Computed values

Compound; Case; Theory; Remark; Result
TiN(111) with θ(O) = 1 at the next N sites and θ(H) = 1/3 on top of the O; reaction O-H* + Hf(NO3)4 → O-Hf(NO3)3* + HNO3, supercell area of 0.93 nm²; optB88-vdW//r2SCAN+rVV10; "r2SCAN+rVV10 missed its lab check on barriers; a lower path may exist; includes a rearrangement of the surface"; activation barrier (from the adsorbed state) 1.31 eV
gaseous SiOCl(OH); name: chloro(hydroxo)oxosilicon; r2SCAN-D4//ωB97X-D3(BJ); not checked against measurements; "vertical ionization energy 10.92 eV; adiabatic ionization energy 10.40 eV; vertical electron affinity 0.24 eV; adiabatic electron affinity 1.35 eV; anion vertical detachment energy 2.64 eV"
gaseous Rh(O2CH)2⁺; singlet, cation of: bis(formato)rhodium; ωB97X-D3(BJ); a ground state's spin is unsure; "shortest Rh-O distance (center to ligand) 1.934 Å; longest Rh-O distance (center to ligand) 2.031 Å; smallest O-Rh-O angle 65 degrees; largest O-Rh-O angle 167 degrees"
gaseous RuF(CO); name: carbonylfluororuthenium; ωB97M-V//ωB97X-D3(BJ); "not checked against measurements; not a one-electron transition, so may not be a spectrum's first strong band"; vertical ionization energy 9.50 eV
Σ33 (441)[1-10] symmetric tilt grain boundary in fcc Cu; -; r2SCAN + Landauer transport; "this method missed its lab check; a lower structure may exist; may depend on the cell's size"; "specific resistance 0.216 fΩ m²; mean electron reflection probability 20.1 %; Landauer conductance per area 0.9302 ×10¹⁵ S/m²"
HfCl4 adsorbed on Ge(111), with one Cl on each top Ge atom; coverage 0.80 per nm², intact; ωB97M-V//r2SCAN+rVV10; not checked against measurements; adsorption energy (negative if bound) -0.37 eV
Au(100) + 8.9 Br/nm² (adsorbed on the bare surface); cell area 1.34 nm²; r2SCAN+rVV10; a rebuilt layer, which a real surface needn't reach; "mean Bader charge (added Br bonded to 2 Au) -0.25 e; mean Br-Au bond length (added Br bonded to 2 Au) 2.585 Å"
Si DB with three Si nearest neighbours near the interface of Si(001)/SiO2/HfO2:Al; in the silicon, 0.7 Å away from interface 1 with SiO2, top (001) face; r2SCAN; "one site in one model; the same calculation in HSE06 failed its lab check"; transition level above valence band of Si (0/-1) 0.59 eV
Ru–(cyclic CCHCHCHCH) fragment on the Ru(10-11) surface; -; r2SCAN+rVV10//rev-vdW-DF2; the same calculation in rev-vdW-DF2 missed its lab check; formation energy (against Ru(s), CH4(g) and H2(g)) 5.33 eV
the aqueous oxidation of the Ge-H bond of Ge(GeH3)2F-H (a cluster model of germanium) by peracetic acid; 3 further explicit waters, etchant at 1 mol/L, an alternative to the lowest path found, one-step oxidation; ωB97M-V/C-PCM//B3LYP-D4; "this method missed its lab check; probably too high, as this functional overestimates saddles with a long O-O bond; ωB97M-V's barriers for Ge and SiGe are far above those from measured etch rates"; Gibbs energy barrier at 25 °C (largest rise from the reactants or any minimum reached first) 144.6 kJ/mol
W substituting for Si at the (114)[1-10] symmetric tilt grain boundary in C11b WSi2; substituting for Si 0.2 Å from the boundary plane, one antisite atom per 0.82 nm²; r2SCAN; not checked against measurements; segregation energy from a substitutional site in bulk WSi2 (negative if bound) -3.24 eV
Pca2₁ HfO2 with 6.25% Ti on the cation sites; (111) thin film, in-plane biaxial strain 0%, one Hf30Ti2O64 quasirandom supercell, homogeneous ferroelectric switching with the path passing through the tetragonal polymorph; r2SCAN+rVV10; "this method missed its lab check; the tetragonal structure is distorted; real films switch at far lower fields"; "intrinsic coercive field from the path's steepest slope (forward) 16.5 MV/cm; intrinsic coercive field from the path's steepest slope (backward) 19.4 MV/cm"